DFT results

With HSE06 fit to orders, Monte Carlo, we obtain for tin vanadium oxide (SnV2O6) (P42/mnm, No. 136) (transition: Curie) a Curie temperature by the fit to orders in HSE06 of 12 K.